Calculations on zinc tin diarsenide (ZnSnAs2) (#115) (at 600 K) with r2SCAN+rVV10 yield a median free path (heat carriers) of 99 nm, a median speed (heat carriers) of 2.4 km/s and a median lifetime (heat carriers) of 39 ps.